PBE0-D3(BJ)//ωB97X-D3(BJ) predicts that gas-phase HfCl3(OCH2CF3) fragmenting into HfCl2(OCH2CF3) and atomic chlorine (remark: not checked against measurements) has a BDE(0 K) of 5.22 eV.
DFT-r2SCAN gives an isolated 2.33 nm thick (110) slab of IrAl in Pm-3m, cubic (11 atomic layers, 300 K, current along [1-10]) (remark: not checked against measurements) a ballistic-limit G/W (chemical potential shift Δμ = -0.2 eV) of 8.68 G₀/nm, a ballistic-limit G/W (chemical potential shift Δμ = -0.1 eV) of 7.89 G₀/nm, a ballistic-limit G/W (chemical potential shift Δμ = +0.1 eV) of 7.59 G₀/nm and a ballistic-limit G/W (chemical potential shift Δμ = +0.2 eV) of 8.28 G₀/nm.
HSE06 ΔSCF predicts that an Al atom (bonded to 4 O at 1.71 to 1.85 Å; 2.1 Å from the defect's centre; 0.5 Å into the amorphous Al2O3 from the interface) at an O vacancy (charge +2; 0.5 Å into the amorphous SiO2 from the interface) in a stack of amorphous Al2O3 on amorphous SiO2 (remark: atoms' shifts narrowly missed their lab check; one small model of the interface; the frozen core made Al's shifts 12% off in test molecules) has a ΔEB(Al 2p) referenced to the average line position inside the a-Al2O3 layer without the defect of 2.08 eV.
r²SCAN+rVV10 gives the reaction O-[C3H9Si]* + HfCpCl3 → O-Hf(C5H5)Cl2* + [C3H9Si]Cl (HfCpCl3 = trichloro(cyclopentadienyl)hafnium) at a full inhibitor layer of (dimethylamino)trimethylsilane (bound by SiMe3(NMe2) + H* → SiC3H9* + C2H7N; 2.5 per nm²), less one molecule per cell, on amorphous HfO2 with 6.7 OH per nm² (1.19 nm² cell) (remark: not checked against measurements; one patch of a glass that a learned potential made) an energy of the transition state with respect to the separated reactants of 0.97 eV, a barrier height measured from the adsorbed state of 2.25 eV, a ΔEr for forming the adsorbed products from the non-interacting reactants of -0.44 eV and a reaction energy between isolated reactants and isolated products of -0.18 eV.